Calculated properties

SbRh3 (Pm-3m) | OFR2 (remark: doubtful: the average over energy may be far from the value at the Fermi level itself, and can even change the other way) | DOS within ~0.4 eV of E$_{F}$ 0.728 states/eV per atom